Simulation summary

compound & functional & c-axis thermal expansion coefficient at 300 K (r2SCAN+U) [ppm/K] & lab value \\
\hline
Ruddlesden-Popper Sr$_{3}$Fe$_{2}$O$_{6}$ & r2SCAN+U, quasi-harmonic to first order & 13.6 & linear thermal expansion coefficient = 20 10⁻⁶/K (Ruddlesden-Popper, 298 to 1173 K, oxygen-excess) \\